Calculated properties

*AlHCl2 → *AlHCl + *Cl on Al3Ti(110) (Al-terminated) was studied in rev-vdW-DF2, where its Al-Cl distance in the transition state (breaking bond) equals 2.99 Å, its magnitude of the transition state's imaginary frequency (rigid slab) equals 79 cm-1, its net Bader charge on the adsorbate in the transition state equals -1.43 e and its zero-point correction to the forward barrier equals -0.02 eV.
Within rev-vdW-DF2, surface decomposition of Al(C2H5)2Cl* to Al(C2H5)2* + Cl* on the Al termination of θ-CuAl2(001) is found to have a Al-Cl distance in the transition state (breaking bond) of 2.98 Å, a magnitude of the transition state's imaginary frequency (rigid slab) of 65 cm-1, a net Bader charge on the adsorbate in the transition state of -0.93 e and a zero-point correction to the forward barrier of -0.02 eV.
the elementary step AlBr2Cl* → AlBr2* + Cl* on the Al-terminated (110) surface of γ-TiAl was studied in rev-vdW-DF2, where its Al-Cl distance in the transition state (breaking bond) equals 3.13 Å, its magnitude of the transition state's imaginary frequency (rigid slab) equals 63 cm-1, its net Bader charge on the adsorbate in the transition state equals -1.53 e and its zero-point correction to the forward barrier equals -0.01 eV.
Within rev-vdW-DF2, the reaction Al(CH3CH(CH2)CH3)2Cl* → Al(CH3CH(CH2)CH3)2* + Cl* on Al/Ir-terminated IrAl(110) (remark: the saddle has no imaginary mode on a rigid slab; the saddle is mainly another motion than the bond's breaking) is found to have a Al-Cl distance in the transition state (breaking bond) of 3.99 Å, a net Bader charge on the adsorbate in the transition state of 0.09 e and a zero-point correction to the forward barrier of 0.00 eV.